Q: What does PBEsol on HSE06 geometries give for Nb on Hf's site next to interstitial F in monoclinic HfO2 (space group P21/c) (charge +1, spin 1/2, about C1 symmetry, nucleus: Hf with 7 O at 2.04 to 2.24 Å, 4.23 Å from the atom with the most spin) (remark: the isotropic part lacks core polarization)?
A: The Hf-177 isotropic HFCC is 9.92 MHz and the dipolar ¹⁷⁷Hf hyperfine coupling constant T (A∥ = a_iso + 2T) is 2.98 MHz.